Calculated properties

Formula & Method & Remark & Activation energy of diffusion of the solute [eV] \\
\hline
Tl-doped Cu (dilute limit, −1.5 GPa, 237 °C) & PBEsol energies in the five-frequency model & positive pressure is hydrostatic tension & 1.84 \\
Ag solute in Rh at T = 770 °C & PBEsol energies in the five-frequency model & - & 3.89 \\
Al in Cu at 620 °C and +1.5 GPa & PBEsol energies in the five-frequency model & positive pressure is hydrostatic tension & 1.98 \\
Cd-doped Ag (dilute limit, −1.5 GPa, 750 °C) & PBEsol energies in the five-frequency model & positive pressure is hydrostatic tension & 1.81 \\
Pb in Cu at 300 °C and −0.5 GPa & PBEsol energies in the five-frequency model & positive pressure is hydrostatic tension & 1.67 \\
Sn-doped Cu (dilute limit, +0.8 GPa, 200 °C) & PBEsol energies in the five-frequency model & positive pressure is hydrostatic tension & 1.74 \\